Computed values

Ba2Hf3O8 (C2/m), Hf on Ba's site, in the growth that favours it most by r2SCAN with HSE06 band edges -> formation energy with Fermi level at valence band top (charge +1) -1.75 eV, formation energy with Fermi level at valence band top (charge 0) 3.04 eV
Ba$_2$CuZn (No. 194) by r2SCAN+rVV10 -> states at Fermi level 0.66 per eV per atom, unenhanced Sommerfeld coefficient 6.20 mJ/(mol K²)